Calculated properties

## wurtzite aluminium nitride, vacancy-vacancy pair (V(Al)–V(N)), N↑ − N↓ equivalent to 0 μB at q = +2 and 1 μB at q = +1
r2SCAN results
remark: the spin is unsure; may be a broken-symmetry spin state
ΔQ in the one-dimensional configuration coordinate diagram (+2/+1): 1.10 amu^½ Å
ΔR_max between charge states +2 and +1: 0.10 Å

## m-hafnium(IV) oxide, scandium-copper pair (Sc(Hf)–Cu(i)), N↑ − N↓ equivalent to 1 μB at q = +1 and 0 μB at q = 0
HSE06 results
ΔQ in the one-dimensional configuration coordinate diagram (+1/0): 5.49 amu^½ Å
ΔR_max between charge states +1 and 0: 0.58 Å